Simulation summary

* Tl3Pm2ErTe6 (No. 12), neutral missing Tl atom (VTl), site 2a at 0 0 0, Tl-rich: r2SCAN+rVV10 formation energy before geometry optimization 0.72 eV
* ordered InSb0.125As0.875 (No. 216), neutral missing Sb atom (VSb), Sb-rich: r2SCAN+rVV10 formation energy before geometry optimization 3.16 eV
* Ca2Ga2O5 (No. 46), neutral missing O atom (VO), site 8c at 0.14 0.07 0.46, O-rich: r2SCAN formation energy before geometry optimization 5.17 eV, Δμ_tot 0.0 μB
* HgZn2Se3 (No. 9), neutral missing Hg atom (VHg), Hg-rich: r2SCAN+rVV10 formation energy before geometry optimization 2.83 eV, Δμ_tot 0.0 μB
* FeB-type HfSi, neutral missing Si atom (VSi), Si-rich: r2SCAN formation energy before geometry optimization 2.81 eV
* SrZn11 (No. 141), neutral missing Sr atom (VSr), Sr-rich: r2SCAN formation energy before geometry optimization 3.17 eV
* TiV2Ru (Immm), neutral Ru vacancy, Ru-rich: r2SCAN formation energy before geometry optimization 4.06 eV, Δμ_tot 0.0 μB
* hexagonal Mn3Sn, neutral missing Sn atom (VSn), Sn-rich: r2SCAN (remark: ends as Mn on Sn's site beside a vacancy of Mn) formation energy before geometry optimization 2.81 eV, Δμ_tot 0.6 μB